Calculated properties

| compound | case | method | remark | TS3 free energy referenced to the free reactants (Si-O bond making, 25 °C) [kJ mol⁻¹] | free energy ΔG of the fourth reaction intermediate referenced to infinitely separated reactants (adduct, 25 °C) [kJ mol⁻¹] | Gibbs free energy of the fifth intermediate (adduct) relative to the separated reactants at 25 °C [kJ mol⁻¹] | free energy at 25 °C of the 5th transition state, with 2 H transfers, taking the separated reactants as zero [kJ mol⁻¹] | ΔG(isolated reactants → adduct IM6) at 25 °C [kJ mol⁻¹] | G_rel of the 6th TS (Si–N bond scission, T = 25 °C, zero at separated reactants) [kJ mol⁻¹] |
|---|---|---|---|---|---|---|---|---|---|
| Si-N bond-breaking reaction in wet etching of silicon nitride by aqueous HF plus H₃O⁺ (cluster model Si(NHSiH₃)₂F-NHSiH₃) | 3 extra explicit H2O, [preassociated etchant] = 1 M, associative mechanism | ωB97M-V/C-PCM//B3LYP-D4 | this method missed its lab check | -29.0 | -62.0 | -35.2 | -25.1 | -88.7 | -51.3 |